DFT results

Na3LiNiRuO6 (C2) by r2SCAN => mean Ni spin moment together with the spin it induces in its surroundings 1.04 μ_B, mean Ru spin moment together with the spin it induces in its surroundings 2.85 μ_B